When intermetallic Pd₂Sn₃ (P6₃/mmc) is calculated with r²SCAN, the a is 4.352 Å and the lattice constant c is 13.11 Å.
When a Sb substitutional on Bi in CoBiAsO₅ (P1̄) (site fraction 1/4) is calculated with GGA-PBEsol, the substitution energy E_sub is -0.08 eV.
When SrCaCo4N4 (I422) is calculated with WC, the formation energy per atom is -0.57 eV atom⁻¹.
We ran TM on Pb substituting for Ge in Sc4GeS2 (P21/m) (1 in 4) (remark: doubtful: it includes the strain energy of another functional's geometry) and found that its substitution energy E_sub is 1.08 eV.
When titanium niobium aluminum carbide (Ti₅NbAl₂C₄) (P3̄m1) is calculated with GGA-PBEsol, the elastic stiffness constant C33 is 294.6 GPa, the elastic stiffness constant C44 is 132.9 GPa and the Hill-averaged Poisson ratio is 0.196.
When a Mn substitutional on Sb (3-fold site) in Sb₂AsS₂ (C2/m) (site fraction 1/12) is calculated with SevenNet-l3i5+D3(BJ) (machine-learned potential), the substitution energy E_sub is 0.28 eV.
When a Si substitutional on Bi in La₇Bi₂SbN₂ (I4/mmm) (site fraction 1/4) is calculated with r²SCAN, the substitution energy E_sub is 1.28 eV.
When a Pb substitutional on Y in yttrium scandium aluminum nitride (YScAl₂N₄) (R3m) (site fraction 1/4) is calculated with r²SCAN+rVV10, the net μ_spin per cell is 0.969 μB and the maximum site-projected spin moment is 0.148 μB.
We ran GGA-PBEsol on the (100) tetragonal double perovskite Ba₂HoTaO₆ surface (5.9 Å thick film) and found that its γ_surf is 1.01 J/m^2.
We ran LDA on a neutral Fe-on-Pt antisite in Fe3Pt (Pm-3n) (32-atom cell, Fe-rich) (remark: doubtful: it includes the strain energy of another functional's geometry) and found that its formation energy is 1.15 eV.
We ran GGA-PBEsol on a Zr substitutional on Ta in intermetallic Ta₃Cu (Pm3̄n) (site fraction 1/24) and found that its near-Fermi-level density of states (DOS, window half-width ≈ 0.4 eV) is 1.094 states/eV per atom.
When a Na substitutional on Ga in gallium phosphide (GaP) (12.5% Na doping) is calculated with r²SCAN, the average bond length at the dopant site (4 nearest neighbors) is 2.778 Å and the relative change in mean atomic volume is 1.056 %.